Computed values

Calculations on Ge3S4Se2 (C2/m, No. 12) with r²SCAN+D3(BJ) yield a softest optical mode frequency at q = 0 (negative if unstable) of 70.19 cm-1.

Calculations on In3Al3Sb2As4 (P3m1) (-2% biaxial strain in the (11-20) plane) with MACE-MPA-0 (machine-learned potential) yield a softest optical mode frequency at q = 0 (negative if unstable) of 27.54 cm-1.

With DFT-HSE06, we obtain for LiSr2AgO4 (P4/mmm, No. 123) a softest optical mode frequency at q = 0 (negative if unstable) of 95.75 cm-1.

With DFT-HSE06, we obtain for Mn3AuN (Pm-3m, No. 221) (remark: not the ground state) a softest optical mode frequency at q = 0 (negative if unstable) of 125.8 cm-1.

Calculations on FeBi2 (Pnnm) with DFT-r2SCAN yield a softest optical mode frequency at q = 0 (negative if unstable) of 50.78 cm-1.

Calculations on LaLuY2O6 (Pm, No. 6) (uniaxial [100] strain of -0.5%) with DFT-r2SCAN yield a softest optical mode frequency at q = 0 (negative if unstable) of 81.84 cm-1, a mean high-frequency relative permittivity of 4.247 and an orientationally averaged refractive index in the long-wavelength limit of 2.061.

With PET-OMat-S (machine-learned potential), we obtain for Ti2GaP (Cmcm, No. 63) (lattice fixed to that of Zr2GaP) a softest optical mode frequency at q = 0 (negative if unstable) of 72.96 cm-1.

With DFT-r2SCAN, we obtain for Sn5Ge2Si3 (Imm2) (-1.6% biaxial strain in the (100) plane) a softest optical mode frequency at q = 0 (negative if unstable) of 31.53 cm-1.

Calculations on KLaSi2O6 (Fm-3m, No. 225) with r²SCAN+D3(BJ) yield a softest optical mode frequency at q = 0 (negative if unstable) of 199.6 cm-1, a mean high-frequency relative permittivity of 3.991, an orientationally averaged refractive index in the long-wavelength limit of 1.998 and a signed birefringence (nε − nω) of 0.000.

With DFT-r2SCAN, we obtain for Ga5AlN2P4 (P3m1) (+1.6% biaxial strain in the (11-20) plane, other dimensions held) a softest optical mode frequency at q = 0 (negative if unstable) of 53.28 cm-1.

Calculations on Fe2BiSbO8 (Immm, No. 71) (uniaxial [100] strain of +0.8%) with DFT-r2SCAN yield a softest optical mode frequency at q = 0 (negative if unstable) of 72.41 cm-1.

Calculations on V5Mo (P-3m1, No. 164) (ε_biax = +2.4% in the (0001) plane, all other strains zero) with DFT-PBEsol yield a softest optical mode frequency at q = 0 (negative if unstable) of 169.8 cm-1.